Calculations on hexagonal Ca2Cu2AsSb (P-6m2) with DFT-HSE06 (remark: doubtful: the average over energy may be far from the value at the Fermi level itself, and can even change the other way) yield an electronic density of states near the Fermi level (within about 0.4 eV) of 0.091 states/eV per atom.
With DFT-HSE06, we obtain for Lu4SeS3 (Pm-3m) a ΔE_f of -1.9 eV per atom.
With DFT-PBEsol, we obtain for triclinic Li2Cd2In2Te5Se (P1) a mean atomic volume of 32 A^3/atom.
Calculations on neutral antisite La on the Au sublattice in monoclinic lanthanum gold germanide La2AuGe (P2_1/m) (periodic cell with 32 atoms) with DFT-r2SCAN yield an average outward displacement of the defect's nearest neighbors of 0.080 Å and a maximum displacement of a host atom from its unrelaxed position of 0.213 Å.
With DFT-r2SCAN, we obtain for substitutional Au on the Nb site in cubic NbCo2 intermetallic (Fd-3m) (1 out of 8) a degree of spin polarisation around E_F of -16.52 % and a largest on-site spin moment of 1.871 Bohr magnetons.
Calculations on triclinic In2Ga2B4As5P3 (P1) with MACE-MPA-0+D3(BJ) (machine-learned potential) yield an isotropic aggregate V_P of 4.990 km s⁻¹, a transverse sound velocity v_t of the polycrystalline aggregate of 2.560 km s⁻¹ and an elastic-constant Debye temperature T_D of 326.4 K.
Calculations on monoclinic Al5Ga3P4As4 (Cm) with DFT-r2SCAN yield a ΔE_f of -0.4 eV per atom.
Calculations on a (010) slab of orthorhombic Cd4ZnS4Se (Imm2) (8.1 Å thick film) with DFT-r2SCAN yield a calculated direct band gap of 1.961 eV.
With DFT-r2SCAN, we obtain for La6Rh10Pt2Ga3As9 (P2) (far pair) (remark: doubtful: the cells may differ in a second way, such as a distortion that only some of them made, so their differences needn't come from the stated change) a defect–defect interaction energy (negative if attractive) of -0.478 eV.
Calculations on Pb substituting for Ga (next to 3 Pd, 2 Pt and 6 Ti) in Ti2PtPdGa2 (P-6m2) (1 in 12) with r²SCAN+SOC (remark: doubtful: it includes the strain energy of another functional's geometry) yield a substitutional energy of 1.5 eV.
Calculations on monoclinic magnesium palladium antimonide Mg3Pd4Sb (C2/m) with rMS-RPBEl yield an electronic density of states near the Fermi level (within about 0.4 eV) of 0.321 states/eV per atom.
With DFT-HSE06, we obtain for a 2D sheet of monoclinic Pd2SeS3 (Pc) (2 monolayers) an ionization potential (IP) of 5.7 eV.
With DFT-HSE06, we obtain for rhombohedral magnesium zinc oxide Mg5ZnO6 (R3) a calculated largest energy gap near the Fermi level of 4.588 eV and a calculated energy gap between occupied and unoccupied states of 4.588 eV.
Calculations on substitutional Sc on the Cu site in trigonal Cu2Al3 intermetallic (P-3m1) (1 out of 18) with DFT-HSE06 yield a substitutional energy of 1.8 eV.
With DFT-r2SCAN, we obtain for ScHfTe4 (P2/m) an electronic density of states near the Fermi level (within about 0.2 eV) of 0.350 states/eV per atom.
With DFT-r2SCAN, we obtain for substitutional Se on the N site (site 3 of 3) in orthorhombic magnesium aluminum tantalum nitride Mg2AlTaN4 (Pmn2_1) (1 out of 16) a unit-cell edge length a of 6.748 Å, a lattice parameter b of 5.881 Å, a unit-cell parameter c of 5.228 Å, an average distance from the impurity site to the 4 nearest atoms of 2.449 Å and a lattice volume change on a per-atom basis of 5.148 %.
Calculations on neutral antisite Rh on the Au sublattice (site 2 of 2) in tetragonal YRhAu2 intermetallic (I-4m2) (periodic cell with 32 atoms) with PBEsol+DMFT yield a largest persistent d-electron local moment in the paramagnet of 0.111 Bohr magnetons and a maximum short-time (τ = 0) d-shell moment of 1.181 Bohr magnetons.
With DFT-PBEsol, we obtain for substitutional Ta on the vanadium site (6-fold site) in monoclinic hafnium niobium vanadium oxide HfNbV2O8 (Cm) (1 out of 6) an electronic density of states near the Fermi level (within about 0.4 eV) of 0.274 states/eV per atom, a degree of spin polarisation around E_F of 94.49 %, a total spin moment m_s of the cell of 9 Bohr magnetons and a largest on-site spin moment of 1.451 Bohr magnetons.
Calculations on the neutral F vacancy in trigonal potassium lithium rhodium fluoride KLiRhF6 (P312) (periodic cell with 27 atoms) with DFT-r2SCAN yield an average outward displacement of the defect's nearest neighbors of 0.180 Å and a maximum displacement of a host atom from its unrelaxed position of 0.409 Å.
With DFT-PBEsol, we obtain for substitutional Hf on the U site (18-fold site) in hexagonal uranium cobalt boride UCo4B (P6/mmm) (1 out of 6) (remark: doubtful) a unit-cell edge length a of 4.779 Å, a unit-cell parameter c of 6.855 Å, an average distance from the impurity site to the 18 nearest atoms of 2.773 Å and a lattice volume change on a per-atom basis of -0.765 %.
With AM05, we obtain for orthorhombic Co2AuSn intermetallic (Pmmm) (biaxially strained by +1% in the (100) plane (tetragonal {110})) an electronic density of states near the Fermi level (within about 0.4 eV) of 1.109 states/eV per atom, a degree of spin polarisation around E_F of -48.17 % and a largest on-site spin moment of 0.659 Bohr magnetons.
With HISS, we obtain for a (100) slab of tetragonal rubidium sodium manganese fluoride Rb2NaMnF6 (I4/mmm) (11.7 Å thick film) (remark: doubtful: it includes the strain energy of another functional's geometry) a surface energy of 0.4 J m⁻².
Calculations on the (100) surface of Si7C (I-42m) (7.8 Å film) with r²SCAN+rVV10 yield a work function of 4.9 eV.
With DFT-r2SCAN, we obtain for a (100) slab of tetragonal CaAu2In2 intermetallic (I4/mmm) (8.6 Å thick film) a work function of 3.9 eV.
With DFT-PBEsol, we obtain for the neutral Ge vacancy (next to 3 Ge and 1 Si) in monoclinic SnGe5Si8 (Cm) (periodic cell with 42 atoms) (remark: doubtful: a label or description may not fit the structure that was computed) a total spin moment m_s of the cell of 0.185 Bohr magnetons and a largest on-site spin moment of 0.031 Bohr magnetons.
Calculations on the (10-11) surface of Yb5Si3 (P63/mcm) (7.1 Å film) with HISS (remark: doubtful: the cells may differ in a second way, such as a distortion that only some of them made, so their differences needn't come from the stated change) yield an electronic density of states near the Fermi level (within about 0.2 eV) of 0.750 states/eV per atom.
Calculations on orthorhombic hafnium zirconium molybdenum silicide Hf3ZrMo2Si4 (Amm2) with DFT-PBEsol yield an electronic density of states near the Fermi level (within about 0.4 eV) of 0.371 states/eV per atom, an isotropic shear modulus μ (Hill approximation) of 119.0 GPa, a Hill-averaged Young's modulus of 293.1 GPa, a maximum zone-centre vibrational frequency of the computational cell of 462.3 cm-1, a mixing enthalpy with respect to P4/mbm Hf2MoSi2 and P4/mbm Zr2MoSi2 of 0.175 meV/atom and a Voigt-Reuss-Hill Poisson ratio ν_VRH of 0.231.
Calculations on substitutional Ni on the In site in D022 Pd3In (1 out of 8) with HSE03 yield an electronic density of states near the Fermi level (within about 0.4 eV) of 0.423 states/eV per atom, a degree of spin polarisation around E_F of -4.80 %, a total spin moment m_s of the cell of 1.169 Bohr magnetons and a largest on-site spin moment of 1.096 Bohr magnetons.
With DFT-r2SCAN, we obtain for a neutral C interstitial in Ta6AlGe (Pm-3) (32-atom cell) a maximum displacement of a host atom from its unrelaxed position of 0.390 Å.
With DFT-r2SCAN, we obtain for hexagonal SrAu3Zn2 intermetallic (P6/mmm) an electronic density of states near the Fermi level (within about 0.4 eV) of 0.371 states/eV per atom.
With DFT-r2SCAN, we obtain for the (100) surface of Sr2BeP2 (Cmc21) (5.9 Å film) a calculated direct band gap of 1.222 eV.
Calculations on monoclinic Ti2CoIn intermetallic (C2/m) with PET-OMat-S (machine-learned potential) (remark: without LO-TO splitting) yield a highest phonon wavenumber at q = 0 (without LO–TO splitting) of 284 cm-1.